Calculated properties

Task: estimate the GGA-PBEsol result for Li5HF4 (R-3m) (+4.5% biaxial strain in the (0001) plane).
Answer: mean electron effective mass 0.75 m_e

Q: What does HSE give for ordered Mg0.5Zn0.5Pt3 (Fm-3m) ((111) plane strained biaxially by -1.6%)?
A: The calculated band gap is 0.00 eV.